Computed values

According to RPBE//rev-vdW-DF2, the elementary step (CH3)2NNH2* → N(CH3)2* + NH2* on Mo(110) at an Br precoverage of 5.3 nm⁻² (1.12 nm² cell) (remark: the layer rearranges into a higher form than its reference, and a lower one may exist; any barrier to entering the layer is left out) has an ETS relative to the gas-phase reactant of 0.84 eV.

At the rev-vdW-DF2 level, the reaction Rh(MeCp)(chd)* → Rh(MeCp)* + chd* on Rh(211) precovered with 1.7 (MeCp) per nm² (1.78 nm² cell, chd: 1,3-cyclohexadiene) (remark: this method missed its lab check on clean surfaces' barriers; the layer has a lower arrangement that the search missed; DFT didn't follow the whole path) shows an ETS relative to the gas-phase reactant of -1.06 eV.

At the rev-vdW-DF2 level, the reaction IrCp(CO)2* → Ir(cyclo[CCHCHCHCH])(CO)2* + H* on Ir(111) precovered with 5.0 O per nm² (1.61 nm² cell) (remark: this method missed its lab check on clean surfaces' barriers) shows an ETS relative to the gas-phase reactant of -2.27 eV and an ETS(covered) − ETS(clean), both relative to the gas phase of 0.59 eV.

According to rev-vdW-DF2, the surface reaction H2O(ads) → OH(ads) + H(ads) on Cp-covered Ru(0001) (1.9 Cp nm⁻²) (1.59 nm² cell) (remark: this method missed its lab check on clean surfaces' barriers; any barrier to entering the layer is left out) has an ETS relative to the gas-phase reactant of 0.11 eV.